- fivefold site of FeF3(01-12), reaction Fe(CH3)* + F* + Al(CH3)3(g) → Fe(CH3)2* + AlF(CH3)2(g) at a top Fe atom (originally bonded to 5 F), 1.33 nm² slab cell: r²SCAN+rVV10 (remark: not checked against measurements; a state may be metastable; its electronic state is in doubt) reaction energy for uptake of the ligand -0.10 eV